Calculated properties

Formula & Space group & Functional & Result \\
\hline
LiGaAs4 & F222 & r2SCAN+rVV10 with independent particles and G0W0's gap & variation of the optical absorption onset with polarisation 0.24 eV; ion-clamped dielectric constant within the independent-particle approximation (IPA) 11.31; maximum theoretical power conversion efficiency (PCE) of a solar absorber layer 30 nm thick 7.8 %; optical absorption coefficient α at 589 nm 0.00 per μm \\
SnGa2S3 & P3m1, No. 156 & r2SCAN+rVV10 with independent particles and HSE06's gap & variation of the optical absorption onset with polarisation 0.54 eV; ion-clamped dielectric constant within the independent-particle approximation (IPA) 6.65; maximum theoretical power conversion efficiency (PCE) of a solar absorber layer 500 nm thick 6.9 %; optical absorption coefficient α at 589 nm 0.00 per μm \\